Computed values

compound & symmetry & case & theory & surface energy of the most stable (010) termination in the Te-rich limit [J/m^2] & work function of the most stable (010) termination in the Te-rich limit [eV] \\
\hline
Rh$_3$Te$_2$ & Cmcm, #63 & face: (0 1 0), rich: Te & r2SCAN+rVV10 & 0.48 & 4.87 \\